formula	space group	method	remark	ΔH_mix relative to Sn3Ge2 (R3m) and Sn3Si2 (R3m) [meV atom⁻¹]
Sn6Si3Ge	R3m	GFN1-xTB (tight binding)	doubtful: it includes the strain energy of another functional's geometry	-24.20